First-principles data

formula	system	functional	remark	result
the gas-phase protolysis Al(CH3)2(NH2) + NH3 → Al(CH3)(NH2)2 + CH4	-	ωB97X-D3(BJ)	-	distance between the Al and C atoms of the reacting bond in the first reactant 1.95 Å; Mayer's bond order for the reacting aluminum-carbon bond in the first-listed reactant 1.07; Hirshfeld charge q_Al in reactant 1 0.58 e; H–N interatomic distance for the bond undergoing reaction in the second reactant 1.01 Å; MBO(H–N) for the reacting bond in the second reactant 1.00
product adduct in the gas-phase ligand-exchange reaction of Ta(CH₃)₃Cl₂ with AlCl₃ to give Ta(CH₃)₂Cl₃ and Al(CH₃)Cl₂	singlet	ωB97X-D3(BJ)	-	aluminum–carbon distance for the bond that the reaction forms 1.93 Å; Al-C Mayer bond order (bond formed by the reaction) 1.15
vapor-phase ligand metathesis of AlH(C₂H₅)(CH₃) with Zn(C₂H₅)₂ giving AlH(C₂H₅)₂ and Zn(C₂H₅)(CH₃)	-	ωB97X-D3(BJ)	-	length of the newly formed Al–C bond in the first product 1.96 Å; Al-C Mayer BO (bond formed, product 1) 1.03; Hirshfeld atomic charge of aluminum in product 1 0.54 e; r(Zn–C) for the bond formed in the second product 1.94 Å; MBO of the newly formed Zn–C bond in product 2 1.01; Hirshfeld atomic charge of Zn in the second reaction product 0.48 e
intermediate of the gas-phase ligand exchange TaH3Cp2 + AlCl3 → TaH3CpCl + AlCpCl2	singlet, with both the old and the new bonds	ωB97X-D3(BJ)	-	aluminum–carbon distance for the bond that the reaction forms 2.42 Å; Al-C Mayer bond order (bond formed by the reaction) 0.67
the transition state of the gas-phase protolysis Al(CH3CH(CH3)O)(CH3)2 + CH3OH → Al(CH3CH(CH3)O)(CH3O)(CH3) + CH4	singlet path	ωB97X-D3(BJ)	-	r(Al–C) for the bond being broken 2.12 Å; Al–C Mayer BO (bond being broken) 0.67; r(H–O) for the bond being broken 1.20 Å; H–O Mayer BO (bond being broken) 0.45; distance between the Al and O atoms of the bond being made 1.86 Å; Mayer bond index for the forming Al-O bond 0.65
transition state of the gas-phase ligand exchange NiCp(NO) + AlH3 → NiH(NO) + AlH2Cp	singlet path, step 1 of 2	ωB97X-D3(BJ)	spin-contaminated	aluminum–carbon distance for the bond that the reaction forms 2.58 Å; Al-C Mayer bond order (bond formed by the reaction) 0.27
gas-phase reaction AlH(CH₃)₂ + PH₃ → AlH(CH₃)(PH₂) + CH₄	-	ωB97X-D3(BJ)	-	distance between the Al and C atoms of the reacting bond in the first reactant 1.95 Å; Mayer's bond order for the reacting aluminum-carbon bond in the first-listed reactant 1.06; Hirshfeld charge q_Al in reactant 1 0.55 e; H–P interatomic distance for the bond undergoing reaction in the second reactant 1.42 Å; MBO(H–P) for the reacting bond in the second reactant 0.98
gas-phase reaction Al(CH₃O)(CH₃)₂ + CH₃OH → Al(CH₃O)₂(CH₃) + CH₄	-	ωB97X-D3(BJ)	-	distance between the Al and C atoms of the reacting bond in the first reactant 1.95 Å; Mayer's bond order for the reacting aluminum-carbon bond in the first-listed reactant 1.07; Hirshfeld charge q_Al in reactant 1 0.62 e; H–O interatomic distance for the bond undergoing reaction in the second reactant 0.96 Å; MBO(H–O) for the reacting bond in the second reactant 0.98